compound, case, method, length of the shortest adsorbate-to-surface O-Mo bond [Å]
"BuOH adsorbed on Mo(110), with half a layer of O in threefold hollows (2×1)", associative (non-dissociative) adsorption at 0.89 nm⁻², vdW-DF2, 2.42